Calculated properties

Within HSE06, Al on Si's site next to a vacancy of Si in diamond cubic Si [Fd-3m] (charge 0, spin 1/2, about C2h symmetry, nucleus: Si with 4 Si at 2.34 to 2.36 Å, 2.36 Å from the atom with the most spin, mean of 4 alike) (remark: sensitive to the k-mesh) is found to have a Voronoi atomic spin population ρ of 0.018 electrons, an atomic p spin population ρp (PAW sphere) of 0.005 electrons and a d contribution to the site's PAW-sphere spin magnetisation of 0.002 electrons.
An yttrium-on-silicon substitution in 4H-SiC (4H polytype, charge 0, spin 1/2, on the quasi-cubic site of Si, about Cs symmetry, nucleus: C with 4 Si at 1.86 to 1.89 Å, 2.91 Å from the atom with the most spin, mean of 2 alike) was studied in r²SCAN on HSE06 geometries, where its Voronoi atomic spin population ρ equals 0.014 electrons.